Calculated properties

With PBE, we obtain for the (100) surface of CoPtNi (space group P4/nmm) (6.6 Å film) (remark: doubtful: it includes the strain energy of another functional's geometry) a surface formation energy of 2.4 J/m^2.
Calculations on the (112̄0) surface plane of VSe (vanadium monoselenide) (space group P6₃/mmc, hexagonal) (3.6 Å film) with r2SCAN+rVV10 (remark: not the ground state; doubtful: it includes the strain energy of another functional's geometry) yield a surface formation energy of 0.6 J/m^2.
With PBE, we obtain for a Ge₅Si₂C₃(112̄0) slab (space group R3m, rhombohedral) (6.9 Å film) a surface formation energy of 0.6 J/m^2.
With PBEsol, we obtain for a ZrHfCN(112̄0) slab (space group R3m, rhombohedral) (8.2 Å film) (remark: doubtful: it includes the strain energy of another functional's geometry) a surface formation energy of 3.4 J/m^2.
Calculations on an AgSrSeF(100) slab (space group P4/nmm, tetragonal) (6.3 Å film) with PBE yield a surface formation energy of 0.6 J/m^2.
With revPBE, we obtain for the (110) surface of zinc-blende GaSb (space group F-43m) (13.2 Å film) (remark: doubtful: it includes the strain energy of another functional's geometry) a surface formation energy of 0.4 J/m^2.
Calculations on an ordered InAs₀.₇₅Sb₀.₂₅(112̄0) slab (space group P3m1, trigonal) (6.7 Å film) with PBE yield a surface formation energy of 0.4 J/m^2.
With PBE, we obtain for the (110) surface of B2 NiMn (space group Pm-3m) (4.1 Å film) a surface formation energy of 1.7 J/m^2.
With PET-MAD-S 1.6 (machine-learned potential), we obtain for a MgZn2-type Re₂Y(101̄0) slab (14.1 Å film) a surface formation energy of 2.3 J/m^2.
With PBE, we obtain for a PtSi₂C₂Sn(010) slab (space group Imm2, orthorhombic) (9.7 Å film) a surface formation energy of 1.3 J/m^2.
Calculations on an InHg₃(100) slab (space group Pmmn, orthorhombic) (5.7 Å film) with PET-OMAD-S (machine-learned potential) yield a surface formation energy of 0.3 J/m^2.
With PBEsol, we obtain for the (001) surface of NaLaO2 (space group I41/amd) (11.4 Å film) a surface formation energy of 0.5 J/m^2.
With r2SCAN, we obtain for a Mo₃W₂Ta₂(110) slab (space group C2/m, monoclinic) (8.7 Å film) a surface formation energy of 3.4 J/m^2.
Calculations on the (112̄0) surface plane of TiO₂ (titanium dioxide) (space group P6₂22, hexagonal) (6.7 Å film) with PBEsol yield a surface formation energy of 0.5 J/m^2. When TiO2 (rutile, P42/mnm) is measured, the mean surface energy is 2.2 J/m² (calorimetry).
Calculations on a GaInPSb(112̄0) slab (space group P3m1, trigonal) (6.3 Å film) with LDA (remark: doubtful: it includes the strain energy of another functional's geometry) yield a surface formation energy of 0.5 J/m^2.
With PET-OMat-S (machine-learned potential), we obtain for an AlBNP(112̄0) slab (space group P3m1, trigonal) (6.3 Å film) a surface formation energy of 1.2 J/m^2.